{"compound": "HfO2 with the monoclinic P21/c structure and dual cation substitution by Gd (6.25%) and Ta (6.25%)", "system": "zero external stress, random alloy modelled by one Hf28Gd2Ta2O64 SQS", "method": "HSE06", "remark": "not checked against measurements; 4f levels left out", "calculated energy band gap (counting any defect levels) [eV]": 5.24}
{"compound": "Fe-doped orthorhombic Pbcn HfO2 with 12.5% of cation sites doped and charge-compensating O vacancies on 3.12% of O sites", "system": "zero external stress, random alloy modelled by one Hf28Fe4O62 SQS", "method": "PBEsol", "remark": "not checked against measurements", "calculated energy band gap (counting any defect levels) [eV]": 0.74}
{"compound": "anatase TiO2:Y,Cl (2 Y replacing Ti, 2 Cl replacing O, 8-formula-unit cell)", "system": "lowest-energy config. found, stress = 0, SG P-1", "method": "HSE06 on r²SCAN+rVV10 geometries", "remark": "not checked against measurements; functionals give different forms of the anatase cell", "calculated energy band gap [eV]": 4.13}
{"compound": "polar orthorhombic ZrO2 (space group 29) with a cation-site Te fraction of 3.12%", "system": "mechanically free, single SQS configuration Zr31TeO64, uniform polarization flip, spacer layers turn polar and polar layers turn into spacers", "method": "HSE06 on r²SCAN+rVV10 geometries", "remark": "the band's highest image may be no saddle; another path to the same state is lower", "calculated energy band gap (at the transition state) [eV]": 4.24}
{"compound": "rock salt GaN with Mg on 6.25% of the cation sites and compensating vacancies on 2.08% of the N sites", "system": "stress-free, one quasi-random Ga45Mg3N47 cell", "method": "LDA", "remark": "the same calculation in HSE06 missed its lab check", "calculated energy band gap (counting any defect levels) [eV]": 0.56}
{"compound": "w-AlN:Y with Y at 8.33% of cation sites", "system": "zero stress, one Al44Y4N48 SQS supercell, best unconstrained minimum-energy path found for switching 48 f.u.", "method": "HSE06 on r²SCAN+rVV10 geometries", "calculated energy band gap (at the transition state) [eV]": 4.60}
{"compound": "calcium-doped ZrO2 in the polar Pca2_1 phase, Ca on 3.12% of cation sites with compensating V_O on 1.56% of O sites", "system": "zero stress, single Zr31CaO63 SQS, homogeneous polarization switching via the tetragonal phase", "method": "HSE06 on r²SCAN+rVV10 geometries", "calculated energy band gap (at the transition state) [eV]": 5.34}
{"compound": "h-BN-like GaN with 8.33% Nd substitution on the cation sublattice, layers constrained to be planar", "system": "zero external stress, random alloy modelled by one Ga44Nd4N48 SQS", "method": "r2SCAN", "remark": "the same calculation in HSE06 missed its lab check; 4f levels left out", "calculated energy band gap (counting any defect levels) [eV]": 1.67}
{"compound": "monoclinic P21/c phase of ZrO2 with 3.12% of the O atoms removed for charge compensation and 12.5% of the cations replaced by Y, layer by layer, in adjacent cation planes normal to the b axis of the ferroelectric phase", "system": "variable-cell relaxation to zero stress, Zr28Y4O62 supercell", "method": "HSE06", "remark": "not checked against measurements", "calculated energy band gap (counting any defect levels) [eV]": 5.13}
{"compound": "180° domain wall on (010) in polar orthorhombic (Pca21) HfO2", "system": "tetragonal pattern retained, polar layers in registry, εa = 0% and εb = +3% normal to the polar axis", "method": "HSE06 on r²SCAN+rVV10 geometries", "remark": "not checked against measurements", "calculated energy band gap (of a single domain, on the supercell's k-mesh) [eV]": 6.04, "calculated energy band gap (with the walls, on the supercell's k-mesh) [eV]": 5.87, "valence band maximum referenced to the monodomain VBM [eV]": 0.18, "ΔEc relative to a single domain [eV]": 0.00}
{"compound": "(Y,Ti):Hf0.5Zr0.5O2, tetragonal P42/nmc, 6.25% Y plus 3.12% Ti cation-site substitution with compensating vacancies on 1.56% of O sites", "system": "zero external stress, random alloy modelled by one Zr15Hf14Y2TiO63 SQS", "method": "HSE06", "remark": "not checked against measurements", "calculated energy band gap (counting any defect levels) [eV]": 5.43}
{"compound": "h-BN-like Al0.75Sc0.25N with 16.7% In substitution on the cation sublattice, layers constrained to be planar", "system": "zero external stress, random alloy modelled by one Al28Sc12In8N48 SQS", "method": "r²SCAN+rVV10", "remark": "the same calculation in HSE06 missed its lab check", "calculated energy band gap (counting any defect levels) [eV]": 2.43}